Calculated properties

| crystal | space group | case | method | result |
|---|---|---|---|---|
| Cd2AuAlS4 | I-42m | - | DFT (r2SCAN) | volume 23.0 Å³ per atom |
| CuNdSb2 | No. 129 | (201) face | DFT (r2SCAN) | surface energy 0.86 J/m² |
| GaAlB2O6 | No. 148 | - | DFT (r2SCAN) | bulk modulus 221 GPa |
| YBiZrO4Cl2 | I4mm | - | HSE06 with spin-orbit coupling | share of the conduction edge's spins on one axis in HSE06 50 %; spin splitting at the conduction edge in HSE06 41 meV; band gap with spin-orbit coupling in HSE06 3.63 eV; spin splitting at the valence edge in HSE06 16 meV; linear coefficient of the conduction edge's spin splitting in HSE06 0.64 eV Å; overall share of the conduction edge's spins on one axis in HSE06 50 % |
| Ga3P4H3 | No. 36 | - | HSEsol | volume 16.7 Å³ per atom |
| TiHfScB6 | No. 187 | spin-orbit: if heavy | Ziman's formula (on r2SCAN's electron-phonon coupling, with PBEsol's spin-orbit correction) | rise of the phonon-limited resistivity with temperature at 300 K in r2SCAN, with any correction for spin-orbit coupling 0.527 % per K |
| Ag4Li5Sb3 | No. 119 | (103) face | DFT (r2SCAN) | surface energy 0.46 J/m² |
| Ti2BiGdO7 | No. 4 | temperature: 300 | Boltzmann equation in r2SCAN+U | mean width of the phonons, as a share of their frequency, in r2SCAN+U at 300 K 4.6 %; share of the lattice thermal conductivity that is tunnelling between modes at 300 K by the Boltzmann equation in r2SCAN+U 50.64 % |